Td-tungsten ditelluride
functional: MS2
spin magnetic moment μ_S on the tungsten atom: 0.00 μ_B